Computed values

DFT-r2SCAN gives orthorhombic Bi2SnO5 (#36) an onset of strong absorption (10 per μm) of 3.452 eV, a reflectance at 589 nm of 17.18 %, a refractive index at 589 nm of 2.416, an extinction coefficient at 589 nm of 0.000, a refractive index at 193 nm of 2.356 and an extinction coefficient at 193 nm of 1.047.
LDA+U predicts that monoclinic C10H8I2N2Ni (#15) has a calculated band gap of 1.33 eV.
MS-PBEl gives monoclinic Mn2Fe2Ge2N (#12) a calculated band gap of 0.00 eV.
optB88-vdW predicts that cubic V3Ni (#223) (+1.2% isotropic strain within the (001) plane) has a density of states within about 0.2 eV of the Fermi level of 1.529 states/eV per atom.
DFT (LDA) predicts that tetragonal Pb2SnZr3O9 (#123) (remark: doubtful) has a mean electron effective mass of 0.26 electron masses.
GW (G0W0 from r²SCAN) gives Sr10N4SeS3 (P1) a calculated smallest direct gap of 1.494 eV.
r²SCAN+rVV10 gives orthorhombic Zr3TiHf2Ge4 (#38) a density of states within about 0.2 eV of the Fermi level of 0.726 states/eV per atom.
N12 predicts that rhombohedral Y2MnCo3 (#166) has a density of states within about 0.2 eV of the Fermi level of 0.985 states/eV per atom, a spin polarisation near the Fermi level of -2.07 % and a largest spin moment on one atom of 2.155 μB.
DFT-HSE06 predicts that moganite (silicon dioxide) (#15) (uniaxial strain ε = -3% along [100]) has a calculated band gap of 7.88 eV. As measured, unstrained SiO2 (phase not stated) has a band gap of 9.0 eV (300 K).
revTPSS predicts that trigonal IrNiCoCu (#156) has a density of states within about 0.2 eV of the Fermi level of 0.969 states/eV per atom, a mean Fermi velocity of 3.114 10⁵ m/s, a spin polarisation near the Fermi level of -38.39 % and a largest spin moment on one atom of 1.868 μB.
AM05 predicts that orthorhombic Sc3Pd (#63) (at the lattice parameters of Sc3Ni) has a density of states within about 0.2 eV of the Fermi level of 1.522 states/eV per atom.
r²SCAN+rVV10 predicts that cubic NaWF6 (#225) (remark: doubtful: the average over energy may be far from the value at the Fermi level itself, and can even change the other way) has a density of states within about 0.2 eV of the Fermi level of 1.848 states/eV per atom.